DFT results

HSE06 run on Nb5GaSb2 [C2/c, monoclinic], neutral Sb_{Ga}, simulation box of 32 atoms finished: density of states within about 0.4 eV of the Fermi level = 0.436 states/eV per atom
PBEsol run on Pt5Ni, (010)-oriented film, thickness t ≈ 12 Å finished: net moment = 0.24 μB per atom
PET-OMAD-S (machine-learned potential) run on A15 Mo3Pt, Ag_{Pt}, substitution level 1/8 finished: substitution energy = 1.98 eV
PBEsol run on MnFeS3 [P21/m] finished: longitudinal speed of sound in a polycrystal = 5.365 km/s, transverse speed of sound in a polycrystal = 3.333 km/s, elastic Debye temperature = 452.3 K